When the (001) facet of TiIrSi2 (space group P21/m) (18.1 Å slab) is calculated with r2SCAN meta-GGA, the ⟨d_NN⟩ is 2.421 Å, the film thickness t from the outermost nuclear positions is 17.37 Å and the closest atom–atom distance is 2.365 Å. When the (11-20) facet of Na2PtC2 (space group P-3m1) (4.5 Å slab) is calculated with r2SCAN meta-GGA, the ⟨d_NN⟩ is 1.874 Å, the film thickness t from the outermost nuclear positions is 2.403 Å and the closest atom–atom distance is 1.268 Å. We ran DFT (PBEsol) on the (11-20) facet of ordered AlP0.5As0.5 (space group R3m) (3.9 Å slab) and found that its ⟨d_NN⟩ is 2.332 Å, its film thickness t from the outermost nuclear positions is 2.563 Å and its closest atom–atom distance is 2.298 Å. We ran DFT (PBE) on the (110) facet of beta-elemental tin (10.5 Å slab) and found that its ⟨d_NN⟩ is 3.013 Å, its film thickness t from the outermost nuclear positions is 8.234 Å and its closest atom–atom distance is 2.990 Å. We ran PBE+D3(BJ) on a sheet of ZrSnS2Se2 (space group Pm) (3 layers) and found that its ⟨d_NN⟩ is 2.583 Å, its thickness excluding van der Waals radii is 15.06 Å and its mean layer spacing is 5.969 Å. We ran DFT (PBEsol) on the (001) facet of Ti2Pd3 (space group Cmcm) (9.1 Å slab) and found that its ⟨d_NN⟩ is 2.566 Å, its film thickness t from the outermost nuclear positions is 6.790 Å and its closest atom–atom distance is 2.548 Å. When the (11-20) facet of BeZnSe2 (space group P3m1) (3.9 Å slab) is calculated with DFT (PBE), the ⟨d_NN⟩ is 2.216 Å, the film thickness t from the outermost nuclear positions is 2.494 Å and the closest atom–atom distance is 2.154 Å. When the (010) surface of ZrTiSi4 (space group Amm2) (3.6 Å film) is calculated with DFT (PBE), the ⟨d_NN⟩ is 2.434 Å, the film thickness t from the outermost nuclear positions is 4.837 Å and the closest atom–atom distance is 2.331 Å. We ran DFT (PBEsol) on the (010) facet of ordered Sn0.5Ge0.5Te (space group Cm) (8.6 Å slab) and found that its ⟨d_NN⟩ is 2.819 Å, its film thickness t from the outermost nuclear positions is 6.656 Å and its closest atom–atom distance is 2.765 Å. We ran DFT (PBE) on the (001) facet of MnP-type nickel monosilicide (space group Pnma) (8.4 Å slab) and found that its ⟨d_NN⟩ is 2.283 Å, its film thickness t from the outermost nuclear positions is 7.137 Å and its closest atom–atom distance is 2.259 Å. When the (11-20) facet of GaVC2 (space group R3m) (6.5 Å slab) is calculated with DFT (PBEsol), the ⟨d_NN⟩ is 1.875 Å, the film thickness t from the outermost nuclear positions is 5.110 Å and the closest atom–atom distance is 1.778 Å. When an isolated sheet of Hf3S4Se2 (space group Cm) (1-layer slab) is calculated with PBE+D3(BJ), the ⟨d_NN⟩ is 2.570 Å, the thickness excluding van der Waals radii is 3.087 Å, the a-axis length is 3.655 Å and the lattice constant b is 18.96 Å. When the (010) facet of m-zirconium oxide (5.2 Å slab) is calculated with DFT-LDA, the ⟨d_NN⟩ is 1.965 Å, the film thickness t from the outermost nuclear positions is 4.142 Å and the closest atom–atom distance is 1.915 Å. We ran r2SCAN meta-GGA on the (010) surface of Na3PN2O6 (space group Imm2) (15.7 Å film) and found that its ⟨d_NN⟩ is 1.603 Å, its film thickness t from the outermost nuclear positions is 13.98 Å and its closest atom–atom distance is 1.266 Å. We ran DFT (PBE) on the (010) facet of ordered Mg0.5Zn0.5O (space group Cm) (6.6 Å slab) and found that its ⟨d_NN⟩ is 1.925 Å, its film thickness t from the outermost nuclear positions is 5.031 Å and its closest atom–atom distance is 1.879 Å. When the (11-20) facet of TaNbCN (space group P3m1) (9.0 Å slab) is calculated with r2SCAN meta-GGA, the ⟨d_NN⟩ is 2.122 Å, the film thickness t from the outermost nuclear positions is 7.544 Å and the closest atom–atom distance is 2.001 Å. When the (100) facet of ordered Sn0.5Si0.5O2 (space group I-4) (7.9 Å slab) is calculated with DFT (PBEsol), the ⟨d_NN⟩ is 1.690 Å, the film thickness t from the outermost nuclear positions is 5.520 Å and the closest atom–atom distance is 1.621 Å. We ran DFT (PBE) on the (110) facet of zinc blende aluminum monophosphide (space group F-43m) (7.8 Å slab) and found that its ⟨d_NN⟩ is 2.349 Å, its film thickness t from the outermost nuclear positions is 6.236 Å and its closest atom–atom distance is 2.339 Å. When a sheet of W2MoS5Se (space group Cm) (1 layer) is calculated with PBE+D3(BJ), the ⟨d_NN⟩ is 2.420 Å, the thickness excluding van der Waals radii is 3.311 Å, the a-axis length is 5.503 Å and the lattice constant b is 9.533 Å. We ran PBE+D3(BJ) on a sheet of MoSeTe (space group R3m) (5 layers) and found that its ⟨d_NN⟩ is 2.598 Å, its thickness excluding van der Waals radii is 29.84 Å and its mean layer spacing is 6.586 Å. We ran PBE+D3(BJ) on an isolated sheet of tin(II) oxide (SnO) (space group Pmn21) (2-layer) and found that its ⟨d_NN⟩ is 2.151 Å, its thickness excluding van der Waals radii is 8.435 Å and its mean layer spacing is 5.760 Å. When an isolated sheet of WMo2S2Se4 (space group Cm) (2-layer) is calculated with PBE+D3(BJ), the ⟨d_NN⟩ is 2.471 Å, the thickness excluding van der Waals radii is 9.668 Å and the mean layer spacing is 6.282 Å. When the (010) facet of C49 hafnium digermanide (22.1 Å slab) is calculated with DFT (PBEsol), the ⟨d_NN⟩ is 2.686 Å, the film thickness t from the outermost nuclear positions is 20.22 Å and the closest atom–atom distance is 2.616 Å. When the (001) facet of rutile osmium(IV) oxide (8.0 Å slab) is calculated with DFT (PBEsol), the ⟨d_NN⟩ is 1.903 Å, the film thickness t from the outermost nuclear positions is 6.136 Å and the closest atom–atom distance is 1.842 Å. We ran r²SCAN+D3(BJ) on an isolated sheet of ordered GaTe0.25Se0.75 (space group P2/m) (2-layer) and found that its ⟨d_NN⟩ is 2.467 Å, its thickness excluding van der Waals radii is 13.13 Å and its mean layer spacing is 8.377 Å. When the (001) facet of Na2CuInP2 (space group P-4m2) (21.3 Å slab) is calculated with DFT (PBE), the ⟨d_NN⟩ is 2.736 Å, the film thickness t from the outermost nuclear positions is 19.18 Å and the closest atom–atom distance is 2.586 Å. We ran DFT (PBEsol) on the (11-20) facet of AgCuAl3 (space group P3m1) (6.3 Å slab) and found that its ⟨d_NN⟩ is 2.541 Å, its film thickness t from the outermost nuclear positions is 4.641 Å and its closest atom–atom distance is 2.473 Å. We ran DFT-LDA on the (10-11) facet of nickel monoaluminide (NiAl) (space group P6/mmm) (7.6 Å slab) and found that its ⟨d_NN⟩ is 2.347 Å, its film thickness t from the outermost nuclear positions is 7.505 Å and its closest atom–atom distance is 2.313 Å. We ran DFT (PBEsol) on the (110) facet of YScN2 (space group P4/mmm) (4.7 Å slab) and found that its ⟨d_NN⟩ is 2.177 Å, its film thickness t from the outermost nuclear positions is 2.428 Å and its closest atom–atom distance is 2.043 Å. When a (100) thin film of NaAlSi (roughly 8 Å in thickness, outermost Al sites occupied by Sn) is calculated with DFT (PBEsol), the ⟨d_NN⟩ is 2.719 Å, the thickness excluding van der Waals radii is 6.753 Å and the nearest-neighbour separation between a substitutional atom and the host film is 2.653 Å. When the (10-10) surface of AuCuSn2 (space group P-3m1) (14.7 Å film) is calculated with DFT (PBEsol), the ⟨d_NN⟩ is 2.641 Å, the film thickness t from the outermost nuclear positions is 13.02 Å and the closest atom–atom distance is 2.601 Å. We ran DFT (PBEsol) on the (100) facet of AgCu2Sn (space group Pmn21) (6.7 Å slab) and found that its ⟨d_NN⟩ is 2.679 Å, its film thickness t from the outermost nuclear positions is 4.877 Å and its closest atom–atom distance is 2.632 Å.